{"formula": "4H-SiC", "sg": "P6_3mc, hexagonal", "case": "zinc dopant on a silicon site, 4H polytype, charge 0, spin 1, on the hexagonal site of Si, about Cs symmetry, nucleus: C with 3 Si at 1.84 to 1.87 Å and 1 Zn at 2.08 Å, 3.36 Å from the atom with the most spin, mean of 2 alike", "xc": "HSE", "isotropic ¹³C hyperfine coupling a [MHz]": 19.6, "axial ¹³C hyperfine coupling b (A∥ = a + 2b) [MHz]": 17.4, "net spin on the atom (in its Voronoi cell) [electrons]": 0.378, "net s spin on the atom (in its PAW sphere) [electrons]": 0.013, "net p spin on the atom (in its PAW sphere) [electrons]": 0.209}
{"formula": "diamond cubic Si", "sg": "Fd-3m", "case": "C on Si's site next to S on Si's site, charge +1, spin 1/2, about C3v symmetry, nucleus: C with 3 Si at 1.91 Å, part of the defect and with the most spin", "xc": "HSE", "remark": "sensitive to the k-mesh; rough, as it's sensitive to the k-mesh", "isotropic ¹³C hyperfine coupling a [MHz]": 75.7, "axial ¹³C hyperfine coupling b (A∥ = a + 2b) [MHz]": 52.3}
{"formula": "cubic C", "sg": "Fd-3m, cubic", "case": "fluorine substitutional, charge 0, spin 3/2, about C3v symmetry, nucleus: C with 3 C at 1.47 to 1.48 Å, with the most spin, mean of 3 alike", "xc": "r2SCAN on HSE06 geometries", "remark": "a state with opposed spins is lower; not HSE06's ground state; in a test radical the isotropic part was over 25% off the all-electron value", "isotropic ¹³C hyperfine coupling a [MHz]": 71.0, "axial ¹³C hyperfine coupling b (A∥ = a + 2b) [MHz]": 28.6}
{"formula": "monoclinic ZrO2", "case": "hydrogen-carbon pair (H_i–C_O), charge 0, spin 1/2, on the O site with 3 Zr at a mean 2.09 Å, about C1 symmetry, nucleus: C with 1 H at 1.10 Å and 3 Zr at 2.20 to 2.33 Å, part of the defect and with the most spin", "xc": "PBEsol on HSE06 geometries", "remark": "this charge is never the stable one", "isotropic ¹³C hyperfine coupling a [MHz]": 45.3, "axial ¹³C hyperfine coupling b (A∥ = a + 2b) [MHz]": 57.5, "net spin on the atom (in its Voronoi cell) [electrons]": 0.630}